First-principles data

tetragonal AlFe₅B₂ (I4/mcm), (114) slab by r²SCAN => WF 4.32 eV